First-principles data

1. Hf2ZrS6 (C2/m), sheet, 2 layers: PBE+D3(BJ) ionization potential (IP) 6.3 eV
2. Pd-Al compound PdAl (#198), (0 0 1) facet, 9.8 Å thick film: RPBE (remark: doubtful: it includes the strain energy of another functional's geometry) γ_surf 1.2 J m-2
3. C15 CaPd2 (Fd-3m), Ni substituting for Pd, 1 in 16: MACE-MPA-0 (machine-learned potential) substitutional energy 0.6 eV
4. ordered Ga₀.₅Al₀.₅As₀.₅Sb₀.₅ (#160), (112̄0) facet, 4.2 Å thick film: LDA ionization potential (IP) 5.3 eV
5. HfWSe₂Te₂ (#187), Sb_Te, 1 in every 8 substituted: r²SCAN+D3(BJ) (remark: doubtful: the cell's symmetry or starting geometry may have kept it from a lower structure) DOS within ~0.4 eV of EF 0.442 states/eV per atom
6. ordered Sc₀.₅In₀.₅N (#38), Sc_In[0] (site 2 of 3), 24-atom supercell: GGA-PBE average displacement of first-nearest-neighbor atoms away from the defect site -0.050 Å, greatest distance moved by any host atom 0.075 Å
7. Ga₂AlAs₃ (gallium aluminum arsenide) (#156), Bi_As (site 5 of 6), 4.17% Bi-doped: HSE06@PBE theoretical width of the largest electronic gap close to EF 1.154 eV, theoretical energy gap between occupied and unoccupied states 1.154 eV
8. ordered Sc₀.₄In₀.₄Al₀.₂N (#12), (1 0 0) facet, 13.7 Å thick film: r²SCAN γ_surf 2.8 J m-2